Computed values

Formula & Symmetry & Theory & Result \\
\hline
CrMn$_{2}$Ni$_{9}$ & P4/mmm & r²SCAN & quadrupole coupling size (Mn) 1.91 MHz; highest NQR line (Mn) 0.573 MHz \\
Ga$_{5}$Pd$_{2}$Sr & Immm & r²SCAN & quadrupole coupling size (Pd) 22.1 MHz; highest NQR line (Pd) 5.88 MHz \\